Q: What does SevenNet-l3i5 (machine-learned potential) give for ordered W0.5Mo0.5Ru (No. 123)?
A: The volume per atom is 15 Å3/atom.

Q: What does r2SCAN meta-GGA give for the La-Li-Al compound LaLi3Al2 (No. 191)?
A: The volume per atom is 21 Å3/atom.

Task: estimate the rVV10 result for C12H12Br4CuN2 (No. 2) (+0.8% biaxial strain in the (100) plane).
Answer: E_strain 0.064 meV per atom and average in-plane stress (σxx + σyy)/2 (tensile > 0) 0.156 GPa

Q: What does r2SCAN meta-GGA give for Hf3Ir5 (Pbam)?
A: The bulk modulus B0 is 251 GPa.